alpha-quartz SiO2 in P3221, P on Si's site next to a vacancy of Si, charge -3
functional: r2SCAN meta-GGA
Bader charge of O (one atom 3.0 Å from the defect's centre): -1.62 e
Bader charge of O (one atom 3.1 Å from the defect's centre): -1.62 e
Bader charge of Si (one atom 3.5 Å from the defect's centre): 3.17 e
Bader charge of O (one atom 4.1 Å from the defect's centre): -1.62 e
Bader charge of Si (one atom 4.2 Å from the defect's centre): 3.25 e
Bader charge of O (one atom 4.7 Å from the defect's centre, the lower in value of 2 sorts there): -1.61 e

monoclinic HfO2, Sn_Hf-O_i, charge +2
functional: r2SCAN meta-GGA
Bader charge of O (one atom 2.9 Å from the defect's centre): -0.72 e
Bader charge of O (mean over 2 atoms 3.0 Å from the defect's centre): -1.34 e
Bader charge of Hf (one atom 3.0 Å from the defect's centre): 2.67 e
Bader charge of O (one atom 3.1 Å from the defect's centre): -1.34 e
Bader charge of O (one atom 3.2 Å from the defect's centre): -1.34 e
Bader charge of O (one atom 3.3 Å from the defect's centre): -1.27 e